DFT results

* a-InGaZnO4 cooled at a rate of 3 × 10¹² K/s, O atom (of a hydroxyl; neighbours Zn at 1.94 Å (which has 4 O), In at 2.11 Å (5 O); H at 0.990 Å; 0.99 Å from the defect) at interstitial H (charge +1; as a hydroxyl; nearest metals Zn at 2.5 Å, In at 2.6 Å, Ga at 2.9 Å, Zn at 2.9 Å and Zn at 3.1 Å): HSE06 ΔSCF on r²SCAN geometries (remark: a learned potential made the glass; includes a lasting rearrangement of the glass; without the cell's charged background, about 0.2 eV higher per unit of positive charge) O 1s binding energy relative to the average for oxygen in the defect-free film 0.98 eV